| crystal | space group | system | measured | method | remark | result |
|---|---|---|---|---|---|---|
| TiTaGe | I4/mmm | - | - | AM05 | - | formation energy per atom -0.5 eV atom⁻¹ |
| InAlPSb | Cm | - | - | r²SCAN | - | a 14.19 Å; lattice constant b 4.244 Å; cell parameter along the c axis 7.360 Å; mass per unit volume 4.482 g/cc; mean nearest-neighbour distance 2.510 Å; lattice angle β of the conventional cell 99.99 ° |
| MgYPdAg | F4̄3m | - | - | GGA-PBEsol | - | Hill-averaged Poisson ratio 0.390; aggregate compressional wave velocity VP 4.030 km s⁻¹; transverse elastic wave velocity in the polycrystal 1.714 km s⁻¹; Debye temperature from elastic constants 214.4 K; elastic constant C11 113.9 GPa; elastic constant C12 72.61 GPa |
| SiGe₃O₈ | P4̄ | - | - | HSE | - | lowest optical phonon frequency at Γ (imaginary shown as negative) 38.90 cm^-1 |
| SrAlPdGe₂ | I4̄m2 | - | - | WC | - | cell volume per atom 20 Å3/atom |
| barium fluorotitanate | R3̄m | - | - | r²SCAN | - | static dielectric constant ε0 11 |
| Lu₂AgO₂ | I4/mmm | - | - | HSE | - | average DOS within approximately ±0.4 eV of the Fermi level 0.146 states/eV per atom; highest zone-center phonon frequency of the computed cell 618.0 cm^-1 |
| MgO2 | Pa-3 | +3% uniaxial strain along [001], other dimensions held | - | WC | - | strain energy Es 6.167 meV per atom; uniaxial stress σ (positive in tension) 6.511 GPa |
| vanadium monoboride | I4₁/amd | - | - | PBEsol+DMFT | - | maximum long-time d-shell magnetic moment in the paramagnetic phase 0.094 Bohr magnetons; maximum short-time (τ = 0) d-shell moment 1.766 Bohr magnetons; quasiparticle mass enhancement 1/Z 1.182 |
| bismuth oxytelluride | I4/mmm | - | - | TM | - | average DOS within approximately ±0.2 eV of the Fermi level 0.043 states/eV per atom |
| AuIn2 | Fm-3m | +0.5% biaxial strain in the (110) plane | - | HSE | without LO-TO splitting | highest-frequency Γ mode without LO–TO splitting 117 cm^-1 |
| Mg₃In | P6₃/mmc | using the Ti₃In cell parameters | unstrained Mg3In (AuCu3 type, Pm-3m): band gap 0 eV (a metal, no gap) | HSE | - | calculated bandgap energy 0.0 eV |
| SnSiO₄ | Pmn2₁ | - | - | PET-OMat-S (machine-learned potential) | - | cell volume per atom 10 Å3/atom |
| LiZn₂ScSe₄ | I4̄2m | using the LiZn₂GaSe₄ cell parameters | - | HISS | - | calculated direct gap Eg,dir 3.757 eV |
| CaTl₂Br₄ | C2/m | - | - | HSE | - | cell volume per atom 37 Å3/atom |
| NiAuIn₂ | P3̄m1 | - | - | BEEF-vdW | - | average DOS within approximately ±0.4 eV of the Fermi level 0.485 states/eV per atom |